Calculated properties

When ordered Sr0.5Ca0.5S [P4/mmm] ((001)-plane biaxial strain: +1.5%) is calculated with r²SCAN, the a is 4.228 angstrom, the cell length c is 5.860 angstrom, the crystallographic density Dx is 3.041 g/cm3, the average distance from each atom to its closest neighbor is 2.930 angstrom, the shortest Sr–X distance (X in the first shell) is 2.930 angstrom and the longest center-to-vertex distance in the Sr coordination polyhedron is 2.989 angstrom.
We ran r²SCAN on ZrTa3Cr8 [P-4m2] and found that its volume is 14.0 Å3/atom.
When NiYSe [Amm2] is calculated with rVV10, the volume is 18.8 Å3/atom.
We ran PBEsol on ZnNi5V4O16 [C2/m] (remark: doubtful) and found that its hole eff. mass (directional harmonic avg.) is 1.923 m₀.
We ran optB88-vdW on Sc9Ni2Pd [Immm] and found that its D(E) averaged from about 0.4 eV below to about 0.4 eV above EF is 1.061 states/eV per atom.
When ordered PdIn0.5Ga0.5 [P4/mmm] is calculated with HSE06, the K0 is 137 GPa.
When tetragonal WO3 [P4/nmm] ((100)-plane biaxial strain: -2.4%) is calculated with rev-vdW-DF2, the maximum phonon frequency at Γ (simulation cell) is 1072 cm^-1, the strain energy is 13.56 meV/atom and the average in-plane normal stress (+ tensile, − compressive) is -6.767 GPa.
We ran r²SCAN on GaAl4PAs4 [Imm2] and found that its lowest optical phonon frequency at Γ (imaginary shown as negative) is 80.27 cm^-1, its average high-frequency dielectric constant is 8.530 and its zero-frequency electronic refractive index (directional average) is 2.921.
When CoPdSi4 [R-3m] is calculated with PET-OMat-S (machine-learned potential), the lowest optical phonon frequency at Γ (imaginary shown as negative) is 82.12 cm^-1.
We ran r²SCAN on TaNbMo3 [R3m] and found that its a is 4.517 angstrom, its cell length c is 14.01 angstrom, its crystallographic density Dx is 11.30 g/cm3 and its average distance from each atom to its closest neighbor is 2.742 angstrom.
We ran SevenNet-0 (machine-learned potential) on Pd2In [P-1] and found that its volume is 17.1 Å3/atom.
We ran GLLB-SC on Ga2BP3 [P3m1] (uniaxial strain ε = -2.4% along [0001]) and found that its calculated direct band gap is 1.427 eV.
We ran rMGGAC on Al3P2As [P3m1] and found that its me* is 0.33 m₀.
Measurements on NbB2 (P6/mmm) find a Young's modulus of 637 GPa (298 K). We ran PET-OMAD-S (machine-learned potential) on hexagonal NbB2 and found that its Voigt–Reuss–Hill shear modulus is 184.1 GPa, its aggregate Young's modulus Y (VRH) is 444.4 GPa, its stiffness matrix element C11 is 523.2 GPa, its stiffness matrix element C12 is 99.27 GPa, its stiffness matrix element C13 is 175.3 GPa and its stiffness matrix element C33 is 344.6 GPa.
We ran MVS on WAlO4 [C2/m] (+1% biaxial strain in the (001) plane) and found that its calculated bandgap is 1.70 eV.
When NiB [P63/mmc] is calculated with r²SCAN (remark: without LO-TO splitting), the ω_max(Γ) is 985 cm^-1.
We ran LDA on Sr3CeHg4 [Im-3m] (remark: doubtful: it includes the strain energy of another functional's geometry) and found that its mixing enthalpy with respect to Pm-3m CeHg and Pm-3m SrHg is 8.768 meV/atom.
We ran PBEsol on Ti2Ru3AgAl2 [I-4m2] and found that its D(E) averaged from about 0.2 eV below to about 0.2 eV above EF is 0.409 states/eV per atom, its Voigt–Reuss–Hill shear modulus is 85.96 GPa, its aggregate Young's modulus Y (VRH) is 225.9 GPa, its stiffness matrix element C11 is 329.9 GPa, its stiffness matrix element C12 is 123.6 GPa and its stiffness matrix element C13 is 161.4 GPa.
When ZrNbSn2Sb2 [P4mm] is calculated with PET-OMat-S (machine-learned potential), the K0 is 94 GPa.
When AlNbO4 [P21/c] (lattice fixed to that of ScNbO4) is calculated with HSE06, the calculated bandgap is 3.09 eV.
We ran PBEsol on HfRuCuSi2 [I-4m2] (+2.25% equibiaxial strain in (001), other strain components zero) (remark: without LO-TO splitting) and found that its ω_max(Γ) is 502 cm^-1.
When Sc3Ru2In3 [P-62m] is calculated with r2SCAN+D3(BJ)+SOC, the D(E) averaged from about 0.2 eV below to about 0.2 eV above EF is 0.638 states/eV per atom.
When Nd2Ni2Ga [Immm] is calculated with PBEsol+DMFT, the max. long-lived d moment (PM state) is 0.050 Bohr magnetons, the max. d-shell μ_inst is 1.012 Bohr magnetons and the quasiparticle mass enhancement 1/Z is 1.122.
We ran r²SCAN on MgHg5ZnTe7 [R3m] and found that its crystallographic density Dx is 6.878 g/cm3, its average distance from each atom to its closest neighbor is 2.793 angstrom, its a is 4.595 angstrom and its average distance from the Hg site to its 4 nearest neighbors is 2.834 angstrom.
We ran r²SCAN on AuCNS [R3m] and found that its me* is 0.52 m₀.
We ran HSE06 on LaGa2Al4 [Cmmm] and found that its volume is 19.4 Å3/atom.
We ran HSE06 on Ba2LaRuO6 [R-3] (+0.75% biaxial strain in the (0001) plane) (remark: not the ground state) and found that its strain component in the direction normal to (0001) is -0.820 %.
We ran r²SCAN on BaAg2SeTe [P3m1] and found that its volume is 29.1 Å3/atom.
We ran PBEsol+D3(BJ) on CdN2F2 [C2/m] (remark: doubtful: the result may have an error that comes from the set-up or the analysis) and found that its maximum phonon frequency at Γ (simulation cell) is 2307 cm^-1.
We ran r2SCAN+rVV10 on CrRh4CuGa2 [P4/mmm] and found that its net magnetic moment μ is 0.00 μ_B/atom.
When Cr4PtGaS8 [F-43m] is calculated with PBEsol (remark: without LO-TO splitting), the ω_max(Γ) is 436 cm^-1.
We ran GW (G₀W₀@r2SCAN) on TaOCl2Br [C2/m] and found that its calculated direct band gap is 4.887 eV.